DFT results

At the r²SCAN level, ordered Zr$_{3}$In$_{0.25}$Al$_{0.75}$ in P4/mmm shows a Drude plasma energy ħΩ_p of 3.36 eV, a square root of the mean-square Fermi velocity of 3.67 ×10⁵ m/s, a figure of merit ρ$_{0λ}$ of 16.5 ×10⁻¹⁶ Ω m², a minimum plasma energy ħω_p of 3.24 eV, a maximum plasma energy ħω_p of 3.42 eV and a ρλ product along the best axis of 15.8 ×10⁻¹⁶ Ω m².